Computed values

| Crystal | Space group | Case | Functional | Remark | Fraction of the adsorbate-free film's ballistic conductance along the same lattice direction |
|---|---|---|---|---|---|
| TaP | I4_1md, #109 | unsupported (001) film with a thickness of 1.14 nm, made, asymmetric slab of 8 atomic layers, ordered O adlayer (9 atoms/nm²) on the Ta-terminated top surface, 300 K, transport along the higher-conductivity in-plane <100> direction | RPBE on rescaled r²SCAN geometries | not checked against measurements; for the clean film: functionals differ widely on its moments | 0.748 |